Calculated properties

* SnSe₅ (tin selenide) in C2/m, no. 12, two-dimensional structure, 2-layer stack: MACE-MPA-0+D3(BJ) (machine-learned potential) cleavage energy 0.40 J/m2